Calculations on a (010)-oriented TiTaMo4 surface (space group Cmmm, no. 65) (t_film = 9.5 Å) with PET-OMat-S (machine-learned potential) yield a surface energy of 3.57 J/m².
With MACE-MPA-0 (machine-learned potential), we obtain for a (010)-oriented VTaO4 surface (space group P2_1/c, no. 14) (t_film = 9.4 Å) a surface energy of 1.05 J/m².
Calculations on Ta2CrSe4Te2 (space group P3m1, no. 156) with TM (remark: not the ground state; doubtful) yield a density of states within about 0.4 eV of the Fermi level of 0.642 states/eV per atom.
With r²SCAN+SOC, we obtain for a (110)-oriented Nb2W2Mo surface (space group Fmm2, no. 42) (t_film = 9.1 Å) (remark: doubtful: it includes the strain energy of another functional's geometry) a surface energy of 3.15 J/m².